Computed values

We ran r²SCAN+U+rVV10 on Cl8 Hg2 Ni1 Tl2 (C2/m) and found that its absolute value of the spin moment μ_S at the Ni site (SOC included) is 1.68 Bohr magnetons.
When Ge2 O7 Sr1 Zr1 (C2) is calculated with r2SCAN, the √⟨u²⟩ per Cartesian component for Sr at 0 K is 0.043 Å, the √⟨u²⟩ per Cartesian component for Zr at 0 K is 0.033 Å, the √⟨u²⟩ per Cartesian component for Ge at 0 K is 0.035 Å and the √⟨u²⟩ per Cartesian component for O at 0 K is 0.059 Å.
We ran r²SCAN+SOC on Cr2NiPd9 (P4/mmm) and found that its m_L(Cr) with spins along the c direction is 0.021 Bohr magnetons and its chromium orbital moment m_orb for S ∥ a is 0.022 Bohr magnetons.
We ran r²SCAN+SOC on La1 Mn4 Si2 (Cmmm) and found that its magnetocrystalline anisotropy energy per unit volume is 0.19 MJ/m³ and its magnetocrystalline anisotropy (MCA) is 0.038 meV per magnetic atom.
When Pt1 Sc3 (Pnma) is calculated with r2SCAN, the platinum electric field gradient (V_zz) is 22.4 ×10²¹ V/m² and the η_Q(Pt) is 0.35.
We ran HSE06 on Br6 Er1 Rb1 Tl2 (R3) (remark: 4f levels left out) and found that its bandgap calculated with spin–orbit coupling (SOC) is 4.38 eV and its computed minimum direct band gap with spin-orbit coupling is 4.48 eV.
When Ni on Y's site in xenotime YPO4 (I41/amd) (in the growth that favours it most) is calculated with r²SCAN with HSE06 band edges, the formation energy with the Fermi level at midgap is 0.21 eV.
When Ba1 La3 O12 Ti4 (P1) is calculated with r²SCAN+U, the effective mass of holes in a direction inclined at 7° to [110] is 2.7 m_e, the effective mass of holes in a direction inclined at 5° to [1−10] is 3.2 m_e and the hole eff. mass (5° from ab-plane normal) is 15 m_e.
When Ba1 Ir1 P1 (P2_13) is calculated with r2SCAN, the Ir quadrupolar coupling magnitude is 697 MHz and the max. NQR freq. (Ir) is 349 MHz.
We ran r²SCAN with HSE06 band edges on W on Ta's site in LiTa3O8 (C2/c) (site 4e at 0 0.67 0.25) and found that its charge-state transition level (+/0) referenced to the VBM is 3.80 eV, its charge-state transition level (+/0) under the CBM is 1.14 eV, its charge-state transition level (0/-) referenced to the VBM is 4.16 eV, its charge-state transition level (0/-) under the CBM is 0.78 eV, its charge-state transition level (-/2-) referenced to the VBM is 4.69 eV and its charge-state transition level (-/2-) under the CBM is 0.25 eV.
We ran r2SCAN on Mg5 Pt2 (Ibam) and found that its platinum electric field gradient (V_zz) is -8.53 ×10²¹ V/m² and its η_Q(Pt) is 0.15.
We ran r2SCAN on Au1 Ca1 La1 Pt1 (Amm2) and found that its platinum electric field gradient (V_zz) is -20.9 ×10²¹ V/m², its η_Q(Pt) is 0.76, its gold electric field gradient (V_zz) is -8.55 ×10²¹ V/m² and its η_Q(Au) is 0.57.
When Mo on Re's site in Rb2Na3ReO6 (C2/m) (in the growth that favours it most) is calculated with r²SCAN with HSE06 band edges (remark: further charges may be stable), the formation energy (charge +1, Fermi level at VBM) is -0.21 eV, the formation energy (charge 0, Fermi level at VBM) is 1.27 eV and the formation energy (charge -1, Fermi level at VBM) is 2.89 eV.
We ran r²SCAN+rVV10 on Cl6 Li1 Os1 Rb1 (P312) and found that its lithium electric field gradient (V_zz) is 0.017 ×10²¹ V/m².
When Fe3Co5 (P4/mmm) is calculated with r²SCAN+SOC, the magnetocrystalline anisotropy energy per unit volume is 0.49 MJ/m³, the magnetocrystalline anisotropy (MCA) is 0.035 meV per magnetic atom, the μ₀H_a is 0.53 T, the magnetic hardness parameter √(K/(μ₀M_s²)) is 0.34 and the theoretical maximum energy product is 760 kJ/m³.
We ran HSE06+SOC on MgP2 (Cmce) and found that its conductivity-to-relaxation-time ratio (undoped, a direction, 600 K) is 8.8e-06 ×10¹⁸ per Ω m s, its undoped conductivity σ along lattice vector b divided by scattering time τ at 600 K is 1.3e-05 ×10¹⁸ per Ω m s and its intrinsic c-axis conductivity normalised by the relaxation time τ at 600 K is 7.9e-06 ×10¹⁸ per Ω m s.